oxygen atom adsorbed on Al/Co-terminated CoAl (110) at an Al(CH3) precoverage of 3.3 per nm², periodic surface cell of 0.91 square nanometres
functional: rev-vdW-DF2
remark: the program warned about an electronic state
nearest surface Al distance from adsorbate O: 1.82 Å
nearest surface Co distance from adsorbate O: 1.96 Å